AlHgPd (No. 99) | r²SCAN | V/N: 17.1 Å³ per atom
Sr₃NaSbO₆ (10-11) (No. 167) | r2SCAN+rVV10 (remark: may be polar) | specific surface energy: 1.42 J m⁻²
KCu15Ga16Te32 (P1), no spin | HSEsol | theoretical E_gap: 1.34 eV
Al11V4O24 (R3) | HSE | formation energy: -2.95 eV atom⁻¹
La₅NSe₄ (No. 2) | r²SCAN | V/N: 26.4 Å³ per atom
InYTe₂ (No. 166) | HSE | theoretical smallest direct gap: 1.26 eV | theoretical SOC-corrected band gap: 0.18 eV
Ga₄Bi₂O₉ (No. 55) | HSE | net spin moment: 0.00 μB/atom
ordered Ge₀.₀₆₂₅Si₀.₉₃₇₅C (No. 6) | HSE06+D3 | theoretical E_gap: 3.02 eV
Cu₅SeS₃ (No. 160), element: Cu, temperature: 600, vacancies: 0 | PET-MAD corrected by r2SCAN, by classical dynamics | base-10 logarithm of the tracer self-diffusion coefficient of copper at 600 K with no defects introduced (value or upper bound): -5.75 log₁₀ of cm²/s | activation energy of copper self-diffusion in the defect-free crystal from molecular dynamics with a DFT-corrected interatomic potential: 0.27 eV
Fe3Co7 (P4/mmm) | r²SCAN | compression modulus: 198 GPa
Sr5LaV2O7N3 (P-1) | r²SCAN | compression modulus: 70 GPa
Ti₃Bi₄O₁₂ (No. 148) | r²SCAN | calculated density: 8.48 g/cm³ | energy of cohesion: 5.24 eV atom⁻¹; vs observed: Ti3Bi4O12 (phase not stated): density = 7.85 g/cm³ (298 K, orthorhombic crystals)
CaHgO2 (R-3m) | r²SCAN | Wulff-averaged surface energy: 0.48 J m⁻² | largest {hkl} Wulff area fraction: 100 % | Wulff shape flatness: 1 | elongation of the crystal's equilibrium form: 2.14 | energy of formation of a 5 nm nanocrystal: -1.837 eV atom⁻¹
chalcopyrite SnZnP₂ (211) (No. 122) | r2SCAN+rVV10 | specific surface energy: 0.99 J m⁻²
HgAgSI (No. 19) | r2SCAN+rVV10 | net spin moment: 0.00 μB/atom
SnSr₂Ba₂Te₅ (No. 5) | HSE | V/N: 39.5 Å³ per atom